Q: What does r²SCAN molecular dynamics give for the recoil ejection of SiH from the surface of Si(111), with one H on each top Si atom (kick 25° from the outward normal at a random open azimuth to the group SiH as a whole, which has 3 Si-Si bonds to the surface and whose Si lies 1.50 Å below the highest atom, 1.15 nm² cell at 0 K, one trajectory after a recoil of 10.03 eV)?
A: The force on the SiH group directed back towards the surface at 7.88 fs is 3.49 eV/Å, the force on the SiH group directed back towards the surface at 15.02 fs is 4.66 eV/Å, the force on the SiH group directed back towards the surface at 24.85 fs is 3.32 eV/Å, the force on the SiH group directed back towards the surface at 37.5 fs is 1.53 eV/Å, the force on the SiH group directed back towards the surface at 52.21 fs is 1.30 eV/Å and the force on the SiH group directed back towards the surface at 71.81 fs is 0.39 eV/Å.

Q: What does r²SCAN molecular dynamics give for the recoil ejection of SiH from the surface of slab of Si<sub>0.5</sub>Ge<sub>0.5</sub>(100)-(2×1) with one H at each end of every surface dimer (kick 25° from the outward normal at a random open azimuth to the group SiH as a whole, which has 3 Si-Ge bonds to the surface and whose Si lies 1.47 Å below the highest atom, 1.22 nm² cell at 0 K, one trajectory after a recoil of 8.095 eV)?
A: The force on the SiH group directed back towards the surface at 8.74 fs is 3.41 eV/Å, the force on the SiH group directed back towards the surface at 16.92 fs is 4.24 eV/Å, the force on the SiH group directed back towards the surface at 29.1 fs is 2.40 eV/Å, the force on the SiH group directed back towards the surface at 45.59 fs is 1.45 eV/Å, the force on the SiH group directed back towards the surface at 68.07 fs is 0.63 eV/Å and the force on the SiH group directed back towards the surface at 100.56 fs is 0.17 eV/Å.

Q: What does r²SCAN molecular dynamics give for the recoil ejection of SiH from the surface of α-cristobalite SiO2(101) with 4.9 Si-H per nm² (kick along the outward normal to the group SiH as a whole, which has 3 Si-O bonds to the surface and whose Si lies 1.35 Å below the highest atom, 1.63 nm² cell at 0 K, one trajectory after a recoil of 23.13 eV)?
A: The force on the SiH group directed back towards the surface at 4.42 fs is 10.03 eV/Å, the force on the SiH group directed back towards the surface at 9.01 fs is 12.34 eV/Å, the force on the SiH group directed back towards the surface at 14.61 fs is 8.66 eV/Å, the force on the SiH group directed back towards the surface at 21.82 fs is 4.76 eV/Å, the force on the SiH group directed back towards the surface at 30.76 fs is 3.14 eV/Å and the force on the SiH group directed back towards the surface at 42.21 fs is 1.99 eV/Å.